Computed values

NiS₃O₉ (Cc) was studied in r²SCAN+U, where its bulk modulus equals 30 GPa.
Within r²SCAN+U, Mn₃W(PO₄)₆ (R3) is found to have a bulk modulus of 73 GPa.
Within r2SCAN meta-GGA, Fe6Zn (R-3m) is found to have a bulk modulus of 164 GPa.
orthorhombic dicalcium silicide (Pnma) was studied in r2SCAN meta-GGA, where its bulk modulus equals 39 GPa.
Within r2SCAN meta-GGA, MnFeP₂ (Pmc2₁) is found to have a bulk modulus of 148 GPa.
Ba₂La₄CuPtO₁₀ (Cmmm) was studied in r²SCAN+U+rVV10, where its bulk modulus equals 128 GPa.
Within r2SCAN meta-GGA, Sc3Co8Sn (P3m1) (no spin) is found to have a bulk modulus of 183 GPa.
elpasolite Cs₂KInF₆ (Fm-3m) was studied in r2SCAN meta-GGA, where its bulk modulus equals 37 GPa.
HfZrN (P3m1) was studied in r2SCAN meta-GGA, where its bulk modulus equals 163 GPa.
Y(NO3)3 (R3) was studied in r2SCAN meta-GGA, where its bulk modulus equals 16 GPa.
ErTiSi (P4/nmm) was studied in r2SCAN meta-GGA, where its bulk modulus equals 99 GPa.
Within r2SCAN meta-GGA, Y₃GaN (Pm-3m) is found to have a bulk modulus of 95 GPa.
Within GGA-PBEsol, half-Heusler yttrium platinum antimonide is found to have a bulk modulus of 110 GPa.
Within r²SCAN+rVV10, AgZn₂InTe₄ (I-42m) is found to have a bulk modulus of 48 GPa.
Within r2SCAN meta-GGA, Nb2Ru3Pt3 (Pmmm) is found to have a bulk modulus of 290 GPa.
Experiment gives Fe2O3 (R-3c) a bulk modulus of 206.6 GPa (adiabatic). Within r²SCAN+U, bixbyite-type ferric oxide is found to have a bulk modulus of 202 GPa.